Computed values

Calculations on NiCu2Pt (P4/mmm) with HISS yield a calculated band gap Eg of 0.00 eV.
Calculations on Ca3MgCu2 (P4/mmm) (+1% equibiaxial strain in (100)) with DFT-PBEsol yield a cell volume per atom of 24.5 Å³ per atom.
Calculations on AgScGa (P63/mmc) with DFT (LDA) yield a calculated band gap Eg of 0.00 eV.
With DFT-r2SCAN, we obtain for Mg2Sc2MoWO8 (C2/m) (external pressure of 5 GPa) (remark: not the ground state) a calculated minimum vertical band gap of 0.777 eV.
With WC, we obtain for pyrite-type MgO2 a lowest q = 0 optical phonon frequency ν_opt (minus sign if imaginary) of 214.8 cm⁻¹.
Calculations on Ag5H4F (C2/m) with r2SCAN+D4 yield an average DOS within approximately ±0.2 eV of the Fermi level of 0.088 states/eV per atom.
Calculations on Ga4SiO8 (C2/m) (+4.5% biaxial strain in the (001) plane) with DFT-r2SCAN yield a d_max from Si to its first coordination shell of 1.929 Å and an εzz (z normal to the (001) plane) of -2.826 %.
Calculations on KRbNaInF6 (F-43m) with r2SCAN+D3(BJ) (remark: doubtful: it includes the strain energy of another functional's geometry) yield a ΔHf of -3.03 eV per atom.